(110) surface of aluminum, initially bare, with 8.9 fluorine atoms added per square nanometer, recoil ejection of AlF from the surface, kick along the outward normal to the group AlF as a whole with ligands that it shared with its neighbours, which has 7 Al-Al and 1 F-Al bonds to the surface and whose Al lies 4.31 Å below the highest atom, 0.90 nm² cell at 0 K / r2SCAN molecular dynamics (remark: this method missed its lab check on differences between elements' cohesive energies; it probably has to squeeze past another atom; a weaker kick sends it skimming sideways, and might free it in the end; the threshold for a recoil of one of its atoms alone could be quite different) / energy threshold for recoil-induced ejection (E$_{thr}$) 5.88 eV / recoil threshold in units of the frozen-atom removal energy 1.29
(110) surface of copper, initially bare, with 8.4 chlorine atoms added per square nanometer, recoil ejection of Cu from the surface, Cu pushed directly away from the surface along its normal, 7 Cu-Cu and 2 Cu-Cl bonds holding it, 1.82 Å beneath the uppermost atom, 0.72 nm² cell at 0 K / r2SCAN molecular dynamics (remark: this method missed its lab check on differences between elements' cohesive energies; it passes close to another atom) / minimum recoil energy for the Cu to leave as CuCl$_2$ 5.98 eV
(100) surface of molybdenum, initially bare, with 10.1 chlorine atoms added per square nanometer, recoil ejection of Cl from the surface, PKA: outermost Cl with 2 Cl–Mo bonds to the surface, direction: outward normal, cell: 0.79 nm², temperature: 0 K / r2SCAN molecular dynamics (remark: this method missed its lab check on differences between elements' cohesive energies; the fragment may still share charge with the slab where its flight was stopped) / energy threshold for recoil-induced ejection (E$_{thr}$) 3.79 eV / recoil threshold in units of the frozen-atom removal energy 0.98
(110) surface of tungsten, initially bare, with 4.7 fluorine atoms added per square nanometer, recoil ejection of WF2 from the surface, kick along the outward normal to the group WF2 as a whole with ligands that it shared with its neighbours, which has 10 W-W and 3 F-W bonds to the surface and whose W lies 1.52 Å below the highest atom, 0.85 nm² cell at 0 K / r2SCAN molecular dynamics (remark: this method missed its lab check on differences between elements' cohesive energies; the threshold for a recoil of one of its atoms alone could be quite different) / energy threshold for recoil-induced ejection (E$_{thr}$) 11.7 eV / recoil threshold in units of the frozen-atom removal energy 0.90